First-principles data

AlCrW2O8 in P2/c by r2SCAN+U → total magnetic moment per atom 0.00 μ_B/atom
MgNb2O6 in Pbcn by PBE0 → total magnetic moment per atom 0.00 μ_B/atom
NbCu2 in P6/mmm by DFT-r2SCAN → total magnetic moment per atom 0.00 μ_B/atom
Rb2GeSe3 in C2/m by r2SCAN+rVV10 → total magnetic moment per atom 0.00 μ_B/atom
LiCuIn2Se4 in I-4 by r2SCAN+rVV10 → total magnetic moment per atom 0.00 μ_B/atom
Na2CuAs in Cmcm by DFT-r2SCAN → total magnetic moment per atom 0.00 μ_B/atom
CoAl6 in Cmcm by r2SCAN+rVV10 → total magnetic moment per atom 0.00 μ_B/atom
Hf3Fe8Ga in P3m1 by DFT-r2SCAN → total magnetic moment per atom 1.27 μ_B/atom
VPtB in Cmcm by DFT-r2SCAN → total magnetic moment per atom 0.00 μ_B/atom
Ac2MgO2 in I4/mmm by DFT-r2SCAN → total magnetic moment per atom 0.00 μ_B/atom
LiBeAs in P4/nmm by rev-vdW-DF2 → total magnetic moment per atom 0.00 μ_B/atom
CaBiTaO5 in Pbca by DFT-HSE06 → total magnetic moment per atom 0.00 μ_B/atom
Nb6FeAl in Pm-3 by DFT-r2SCAN → total magnetic moment per atom 0.00 μ_B/atom
ordered BeSiAs0.5P1.5 in C2 by r2SCANh → total magnetic moment per atom 0.00 μ_B/atom
AuCu3-type YSn3 in Pm-3m by DFT-r2SCAN → total magnetic moment per atom 0.00 μ_B/atom
BiCu3O6 in Cmmm by DFT-r2SCAN → total magnetic moment per atom 0.40 μ_B/atom
TlMn2Cl6 in P-31m by r2SCAN+U+rVV10 → total magnetic moment per atom 0.00 μ_B/atom
BiRhTe in Pca2_1 by r2SCAN+rVV10 → total magnetic moment per atom 0.00 μ_B/atom
austinite (calcium zinc arsenate hydroxide) by DFT-r2SCAN → total magnetic moment per atom 0.00 μ_B/atom
TaTe4I in P-1 by rev-vdW-DF2 → total magnetic moment per atom 0.00 μ_B/atom
Cs2PdAs2 in Cmcm by DFT-HSE06 → total magnetic moment per atom 0.00 μ_B/atom
La4SnTe3 in P2/c by DFT-r2SCAN → total magnetic moment per atom 0.00 μ_B/atom
Ag2BeSiTe4 in I-42m by r2SCANh → total magnetic moment per atom 0.00 μ_B/atom
HfV2O6 in C2/m by r2SCAN+U → total magnetic moment per atom 0.00 μ_B/atom
barium orthoborate in R-3c by DFT-r2SCAN → total magnetic moment per atom 0.00 μ_B/atom
HfTaAlC in P-6m2 by DFT-r2SCAN → total magnetic moment per atom 0.00 μ_B/atom
NiMn2Ti3(PO4)6 in R3 by r2SCAN+U (remark: the magnetic order is undecided) → total magnetic moment per atom 0.33 μ_B/atom
Bi4SeS2 in R-3m by DFT (LDA) → total magnetic moment per atom 0.00 μ_B/atom
CaZrSi2O7 in C2 by r2SCAN+rVV10 → total magnetic moment per atom 0.00 μ_B/atom
SnV4O12 in P-1 by DFT-r2SCAN → total magnetic moment per atom 0.00 μ_B/atom
ZnAlSbTe in Pmm2 by DFT-r2SCAN → total magnetic moment per atom 0.00 μ_B/atom
Sc2MgN in Cmcm by DFT-r2SCAN (remark: the magnetic order is undecided) → total magnetic moment per atom 0.12 μ_B/atom